First-principles data

Calculations on CsI3Zn(110) surface (No. 12) (8.2 Å thick layer) with GGA-PBEsol yield a valence band maximum below the vacuum level of 5.88 eV.
With r²SCAN, we obtain for Pb3S4Sr (No. 65) a lattice parameter a of 8.486 Å, a b-axis length of 11.99 Å and a c-axis lattice parameter of 4.239 Å.
With GGA-PBEsol, we obtain for Cu4InTe8Tl3 (No. 5) an energy of mixing ΔE_mix (reference states: CuInTe2 and CuTlTe2, both in space group I-42d) of 0.628 meV atom⁻¹.
With HLE17, we obtain for neutral interstitial hydrogen (H_{i}) in CaFeO6Te (No. 149) (supercell of 27 atoms) (remark: doubtful) a theoretical maximum bandgap in the neighbourhood of the Fermi energy of 0.454 eV.
Calculations on Li substituting for Cd in Mg2CdZn2O5 (I-4m2) (1 in 5) with PBEsol+D3 (remark: doubtful: it includes the strain energy of another functional's geometry) yield a substitution energy of -0.11 eV.
With r2SCAN+rVV10, we obtain for LiO (lithium peroxide) (No. 62) an E_f of -1.55 eV atom⁻¹. As measured, Li2O2 (P63/mmc) has a formation enthalpy of -152.65 kcal/mol.
With r²SCAN, we obtain for O3SrTc(100) surface (No. 12) (12.2 Å thick layer) a CBM depth below vacuum of 2.95 eV.
Calculations on K2Sn3Te5(100) surface (No. 12) (13.6 Å thick layer) with r²SCAN yield a valence band maximum below the vacuum level of 3.88 eV.
With HSEsol, we obtain for the (110) surface of Sc3BiTe2 (I4/mmm) (11.7 Å film) an electronic DOS in a window of about ±0.2 eV centered on the Fermi energy of 0.505 states/eV per atom.
With GGA-PBEsol, we obtain for Ag7Cu2Ni3Sn4 (No. 6) a lattice parameter a of 5.630 Å, a b-axis length of 4.486 Å and a c-axis lattice parameter of 10.17 Å.
With PBEsol+DMFT, we obtain for iron-site tin (Sn_{Fe}) in Al3Fe2Si (No. 227) (substitution level 1/8) a long-time d-shell moment in the paramagnet (maximum over sites) of 0.209 μB and a largest instantaneous d-shell magnetic moment of 1.652 μB.
Calculations on Co2Sc2Si (No. 15) with r²SCAN yield an E_f of -0.53 eV atom⁻¹.
With GGA-PBEsol, we obtain for silver-site sodium (Na_{Ag}) in chalcopyrite silver indium diselenide (substitution level 1/8) (remark: doubtful: it includes the strain energy of another functional's geometry) a substitution energy of -1.46 eV.
Calculations on La4OSn2(100) surface (No. 139) (12.1 Å thick layer) with HSE12s yield a theoretical VBM–CBM gap of 0.00 eV.
With HSE, we obtain for Al2C2V3W(11-20) surface (No. 156) (7.3 Å thick layer) an electronic DOS in a window of about ±0.2 eV centered on the Fermi energy of 0.286 states/eV per atom.
Calculations on Ni4Sb2Y (No. 136) with optB86b-vdW (remark: doubtful: it includes the strain energy of another functional's geometry) yield an E_f of -0.43 eV atom⁻¹.